Computed values

Task: estimate the DD-RSH-CAM result for a K_i center in hexagonal MoTe2.
Answer: distance between K and its nearest neighbor Te in the +1 charge state 2.97 Å and distance between K and its nearest neighbor Te in the 0 charge state 2.96 Å